Computed values

With PBEsol+DMFT, we obtain for YFeGa in P4/nmm, #129 a largest screened d-shell local moment in the paramagnetic phase of 0.525 μ_B, a largest equal-time local magnetic moment of any d shell of 1.823 μ_B and a quasi-particle mass in units of the bare band mass of 1.417. Calculations on ZrRuCoGe in F-43m with PBEsol+DMFT yield a largest screened d-shell local moment in the paramagnetic phase of 0.668 μ_B, a largest equal-time local magnetic moment of any d shell of 1.499 μ_B and a quasi-particle mass in units of the bare band mass of 1.987. With PBEsol+DMFT, we obtain for MnIr2Sn in Fm-3m, #225 (lattice fixed to that of MnIr2Ga) a largest screened d-shell local moment in the paramagnetic phase of 3.709 μ_B and a largest equal-time local magnetic moment of any d shell of 3.835 μ_B. With PBEsol+DMFT, we obtain for TiAl8 in I4/mmm, #139 a largest screened d-shell local moment in the paramagnetic phase of 0.254 μ_B, a largest equal-time local magnetic moment of any d shell of 1.693 μ_B and a quasi-particle mass in units of the bare band mass of 1.094. With PBEsol+DMFT, we obtain for Sc3Ag3VSe8 in R-3m, #166 a largest screened d-shell local moment in the paramagnetic phase of 1.569 μ_B, a largest equal-time local magnetic moment of any d shell of 2.173 μ_B and a quasi-particle mass in units of the bare band mass of 2.446. Calculations on ZnTi2O4 in Fd-3m, #227 with PBEsol+DMFT yield a largest screened d-shell local moment in the paramagnetic phase of 0.376 μ_B, a largest equal-time local magnetic moment of any d shell of 1.347 μ_B and a quasi-particle mass in units of the bare band mass of 1.689. Calculations on Fe9Ge in C2/m (+1.6% uniaxial strain along [001]) with PBEsol+DMFT yield a largest screened d-shell local moment in the paramagnetic phase of 2.165 μ_B and a largest equal-time local magnetic moment of any d shell of 2.512 μ_B. Calculations on Zn7CuO8 in P4/mmm, #123 (+1% (110) biaxial strain) with PBEsol+DMFT yield a largest screened d-shell local moment in the paramagnetic phase of 0.926 μ_B and a largest equal-time local magnetic moment of any d shell of 0.964 μ_B.